compound, space group, case, functional, remark, result
PtNi2Ge4, R-3m, under biaxial strain of +2.4% in the (0001) plane, DFT (LDA), -, mean atomic volume 15.3 Å³ per atom
Mg2Zn3SSe4, R3m, -, DFT-r2SCAN, -, electron effective mass 0.18 m_0
Cd3BeS4, R-3m, -, MS0, -, computed direct band gap 0.846 eV
CsScZnF6, P312, -, PET-MAD-S 1.6+D3(BJ) (machine-learned potential), -, Hill shear modulus 12.99 GPa; E_VRH 34.85 GPa; elastic stiffness coefficient c11 69.00 GPa; elastic stiffness coefficient c12 40.62 GPa; elastic stiffness coefficient c13 23.01 GPa; elastic stiffness coefficient c33 40.24 GPa
Ag4SiGeS6, P1, -2% [100] uniaxial strain, MACE-MPA-0 (machine-learned potential), -, strain energy per atom 1.127 meV per atom; uniaxial stress σ (positive in tension) -0.790 GPa
TiMo5NiPt, Pmm2, -, EAM (force field), without LO-TO splitting, highest-frequency Γ mode without LO–TO splitting 415 1/cm
Sc3Au4, I4/mmm, -, DFT-PBEsol, -, average DOS within approximately ±0.2 eV of the Fermi level 0.886 states/eV per atom; Hill shear modulus 44.77 GPa; E_VRH 118.3 GPa; elastic stiffness coefficient c11 144.6 GPa; elastic stiffness coefficient c12 106.4 GPa; elastic stiffness coefficient c13 78.98 GPa
NbWGe, P4/nmm, -, PET-OMat-S (machine-learned potential), -, elastic stiffness coefficient c11 207.3 GPa; elastic stiffness coefficient c12 266.7 GPa; elastic stiffness coefficient c13 117.0 GPa; elastic stiffness coefficient c33 352.3 GPa; elastic stiffness coefficient c44 60.36 GPa